{"formula": "tetragonal MgBeSe2", "sg": "I-42d", "xc": "strained cells' levels (r2SCAN, without spin-orbit coupling)", "electrons' deformation potential [eV]": 2.2}